First-principles data

| compound | case | functional | remark | result |
|---|---|---|---|---|
| Co(CH2CHCH2)(CO)3* → Co(CH2CHCH2)(CO)2* + CO* on Si-terminated CoSi2(111) | - | optB88-vdW//rev-vdW-DF2 | the same calculation in rev-vdW-DF2 missed its lab check | TS energy vs. gas-phase reactant -0.26 eV |
| reaction AlH3(N(CH3)3)* → AlH2(N(CH3)3)* + H* on Al-terminated θ-CuAl2(001) precovered with 8.2 Cl per nm² | cell cross-section 1.46 nm^2 | rev-vdW-DF2 | this method missed its lab check on clean surfaces' barriers; the saddle has no imaginary mode on a rigid slab; the surface itself rearranges; the layer rearranges into a higher form than its reference, and a lower one may exist; any barrier to entering the layer is left out | TS energy vs. gas-phase reactant -1.51 eV |
| dissociation of adsorbed SiBr3CH3 into SiBr2CH3* and Br* on Si-terminated TaSi2(10-12) | - | RPBE//rev-vdW-DF2 | - | TS energy vs. gas-phase reactant 0.93 eV |
| the reaction CH3OH* → CH3O* + H* on Mo(110) precovered with 2.3 (Cp) per nm² | 1.75 nm² cell | optB88-vdW//rev-vdW-DF2 | the same calculation in rev-vdW-DF2 missed its lab check on clean surfaces' barriers; the barrier may be too high, as the path starts above the reactants' lowest state; any barrier to entering the layer is left out | TS energy vs. gas-phase reactant -0.34 eV |
| reaction CoCp(CO)2* → Co(cyclo[CCHCHCHCH])(CO)2* + H* on Al/Co-terminated CoAl(110) | - | rev-vdW-DF2 | this method missed its lab check; it probably has a faster way to split | TS energy vs. gas-phase reactant -2.65 eV |
| NH3* dissociation into NH2* + H* on the Ir(111) surface at an acac coverage of 1.9 nm⁻² | 1.61 nm² cell, acac: acetylacetonate | RPBE//rev-vdW-DF2 | any barrier to entering the layer is left out | TS energy vs. gas-phase reactant 0.76 eV |
| reaction HCOOH* → HCO* + OH* on Ru(0001) precovered with 1.3 (EtCp) per nm² | cell cross-section 1.59 nm^2 | rev-vdW-DF2 | this method missed its lab check on clean surfaces' barriers; any barrier to entering the layer is left out | TS energy vs. gas-phase reactant -0.57 eV |
| SiBr3N(CH3)2* → SiBr2N(CH3)2* + Br* on the Si-terminated C54-TiSi2(111) surface | - | RPBE//rev-vdW-DF2 | - | TS energy vs. gas-phase reactant 1.08 eV |
| reaction Rh(acac)(cod)* → Rh(cyclo[CH2CH2CHCHCH2CHCHCH])(acac)* + H* on Rh(111) precovered with 5.1 H per nm² | 1.57 nm² cell, acac: acetylacetonate, cod: 1,5-cyclooctadiene | optB88-vdW//rev-vdW-DF2 | the same calculation in rev-vdW-DF2 missed its lab check on clean surfaces' barriers; any barrier to entering the layer is left out | TS energy vs. gas-phase reactant -1.65 eV |
| the reaction MoOBr4* → MoBr4* + O* on Si-terminated hexagonal MoSi2(10-11) | - | r2SCAN+rVV10//rev-vdW-DF2 | the same calculation in rev-vdW-DF2 missed its lab check; only an estimate, as no saddle converged; further bonds break past the saddle | TS energy vs. gas-phase reactant -3.47 eV |
| reaction CoCp2* → Co(cyclo[CCHCHCHCH])(Cp)* + H* on Co/Si-terminated CoSi(100) precovered with 20.5 Co per nm² | cell cross-section 1.56 nm^2 | RPBE//rev-vdW-DF2 | may include the slab's own magnetism | TS energy vs. gas-phase reactant 0.81 eV; change in transition-state energy from the clean surface, with both energies relative to the gas 0.71 eV |
| the reaction AlH3* → AlH2* + H* on Al/Ir-terminated IrAl(110) | - | RPBE//rev-vdW-DF2 | - | TS energy vs. gas-phase reactant -3.14 eV |